{"formula": "Y3NS2", "sg": "Immm", "xc": "r2SCAN meta-GGA", "maximum ρλ over the transport axes [×10⁻¹⁶ Ω m²]": 21.0}
{"formula": "YPd2Zn9", "sg": "I41/amd", "xc": "r2SCAN meta-GGA", "maximum ρλ over the transport axes [×10⁻¹⁶ Ω m²]": 19.1}
{"formula": "La5Y3", "sg": "P4/mmm", "xc": "r2SCAN meta-GGA", "maximum ρλ over the transport axes [×10⁻¹⁶ Ω m²]": 99.2}
{"formula": "Fr3Rb2(O2)4", "sg": "C2/m", "xc": "r2SCAN+rVV10", "maximum ρλ over the transport axes [×10⁻¹⁶ Ω m²]": 411, "current spin polarization [%]": -100}
{"formula": "LaCu2Ga2", "sg": "I4/mmm", "xc": "r2SCAN meta-GGA", "maximum ρλ over the transport axes [×10⁻¹⁶ Ω m²]": 18.0}
{"formula": "Sc3RhGa5", "sg": "Amm2", "xc": "r2SCAN meta-GGA", "maximum ρλ over the transport axes [×10⁻¹⁶ Ω m²]": 41.6}
{"formula": "UAuSn", "sg": "P63/mmc", "xc": "r2SCAN meta-GGA", "maximum ρλ over the transport axes [×10⁻¹⁶ Ω m²]": 55.2}
{"formula": "HfZr2Ni3PdAs4", "sg": "Pm", "xc": "r2SCAN meta-GGA", "maximum ρλ over the transport axes [×10⁻¹⁶ Ω m²]": 189}
{"formula": "YRu2Sb2", "sg": "I4/mmm", "xc": "r2SCAN meta-GGA", "maximum ρλ over the transport axes [×10⁻¹⁶ Ω m²]": 26.9}
{"formula": "Y4NiTeSe2", "sg": "P2/m", "xc": "r2SCAN+rVV10", "maximum ρλ over the transport axes [×10⁻¹⁶ Ω m²]": 33.6}
{"formula": "BaMg2Ge", "sg": "P4/nmm", "xc": "r2SCAN meta-GGA", "maximum ρλ over the transport axes [×10⁻¹⁶ Ω m²]": 285}
{"formula": "SrFeTa2N4", "sg": "Cmcm", "xc": "r2SCAN meta-GGA", "maximum ρλ over the transport axes [×10⁻¹⁶ Ω m²]": 164}